Calculated properties

Q: What does r2SCAN+SOC give for Fr2BiF6 in P-3m1 (remark: doubtful: the average over energy may be far from the value at the Fermi level itself, and can even change the other way)?
A: The average DOS within approximately ±0.2 eV of the Fermi level is 0.586 states/eV per atom.

Q: What does PBEsol give for a (001) slab of Pd2Ta (about 12 Å thick, with Pt for the outermost Pd)?
A: The work function is 5.52 eV.

Task: estimate the r2SCAN result for a neutral Se-on-S antisite (site 4 of 5) in Cd5ZnS5Se in Cm (36-atom cell, from the pure elements).
Answer: energy of formation 0.13 eV

Q: What does HSE06+D3 give for a two-dimensional crystal of SnSe5 in C2/m, no. 12 (2 layers)?
A: The energy of cleavage is 0.24 J/m^2.

Task: estimate the LDA result for a Mo substitutional on W (next to 8 Al and 4 Co) in Al10CuCoW4 in P4/mmm, no. 123 (25% Mo).
Answer: average DOS within approximately ±0.4 eV of the Fermi level 0.408 states/eV per atom, spin polarization ratio near the Fermi energy -34.06 %, net spin magnetic moment per cell 1.532 Bohr magnetons and maximum spin magnetic moment on a single atom 1.185 Bohr magnetons

Task: estimate the r2SCAN result for the (100) surface of Ga2In2Ca in I4/mmm, no. 139 (9.1 Å film).
Answer: mean NN distance 2.782 Å, slab thickness d between the centres of the outermost atoms 7.343 Å and shortest interatomic distance d_min 2.494 Å

Task: estimate the MS-PBEl result for a Sb substitutional on Se (site 5 of 8) in Pt5Se8Te2 in P3m1, no. 156 (1 in 24).
Answer: average DOS within approximately ±0.4 eV of the Fermi level 0.282 states/eV per atom

Q: What does SevenNet-0 (machine-learned potential) give for the (110) surface of post-perovskite magnesium metagermanate in Cmcm, no. 63 (10.8 Å film)?
A: The E_surf is 1.33 J/m^2.

Task: estimate the HSEsol result for a two-dimensional crystal of nickel(IV) oxide in P63mc, no. 186 (2 layers).
Answer: electron affinity (EA) 6.92 eV

Q: What does r2SCAN give for neutral O at an interstitial site in tantalum diarsenide in C2/m, no. 12 (36-atom cell)?
A: The greatest distance moved by any host atom is 0.521 Å.

Task: estimate the MACE-MPA-0 (machine-learned potential) result for Sn2TiIn3O6 in C2/m, no. 12.
Answer: mean atomic volume 16.1 Å3/atom

Q: What does HISS give for AgZn7Pt in Fmm2, no. 42?
A: The average DOS within approximately ±0.4 eV of the Fermi level is 0.203 states/eV per atom and the PtZn8–PtAg8 mixing energy (I4/mmm endmembers as reference) is -25.94 meV/atom.

Q: What does PBEsol give for Al4Ni3Ru2Ti in P4mm, no. 99?
A: The lowest optical-branch frequency at the BZ center (negative for an imaginary mode) is 86.67 cm⁻¹.

Task: estimate the r2SCAN+rVV10 result for Ag substituting for Pd in δ-Pd2Al3 in P-3m1 (1 in 18).
Answer: ΔE_sub 1.86 eV

As measured, bulk MnO2 (pyrolusite, P42/mnm) has a band gap of 0.25 eV.
Task: estimate the N12-SX result for the (001) surface of MnO2 in Fd-3m (8.0 Å film) (remark: not the ground state).
Answer: computed band gap 2.10 eV

Task: estimate the N12 result for a neutral Ba vacancy defect (3-fold site) in Ba2GeNAs in P21/m, no. 11 (40-atom cell).
Answer: computed energy gap between occupied and unoccupied states 0.000 eV